Calculated properties

ScInAl₂N₄ (space group P4̄m2) by DFT-r2SCAN → hole mass (harmonic mean over directions) 1.011 m_e